Computed values

When TaNi2B2 (I4/mmm) is calculated with r²SCAN, the unscreened plasma energy of free electrons is 5.26 eV, the least unscreened plasma energy over polarisations is 4.10 eV, the lowest plasmon is 21.42 eV, the plasmonic quality −ε1/ε2 at 633 nm is 0.06, the sunlight absorbed by an opaque piece is 39 % and the daylight through a 10 nm film is 26 %.
When TlPaI6 (C2/m) is calculated with r2SCAN+rVV10, the electron density of states mass is 31 m_e, the effective density of conduction states at 300 K is 4.3e+21 per cm³, the distance to the next conduction band is 0.08 eV, the hole mass is 1.1 m_e, the hole mass within layers is 0.90 m_e and the hole density of states mass is 1.8 m_e.
We ran r²SCAN on Ba<sub>2</sub>Pt<sub>9</sub>Al<sub>16</sub> (Immm) and found that its volume is 17.5 Å³ per atom.
We ran r2SCAN+rVV10 on C<sub>2</sub>H<sub>6</sub>Te<sub>2</sub> (C2/c) and found that its field gradient Vzz (C) is 2.14 ×10²¹ V/m², its field gradient's asymmetry (C) is 0.08, its field gradient Vzz (Te) is -83.5 ×10²¹ V/m² and its field gradient's asymmetry (Te) is 0.42.